rhombohedral CoCuF6 (space group R-3), Rh_Co defect, 1 out of 4 / PBEsol (remark: doubtful) / mean density of states in a window of roughly ±0.4 eV centred on E_F: 0.646 states/eV per atom / spin polarization near the Fermi level: -24.73 % / total magnetic moment per cell: 4.623 Bohr magnetons / maximum site-projected spin moment: 2.598 Bohr magnetons